Simulation summary

Sr2Ag4Si3 in No. 119; PET-OMat-S (machine-learned potential); mean atomic volume 22.6 Å³ per atom
AuCu2Li in No. 119; PET-MAD-S 1.6 (machine-learned potential) (remark: without LO-TO splitting); maximum zone-center phonon frequency (no LO-TO splitting) 403 1/cm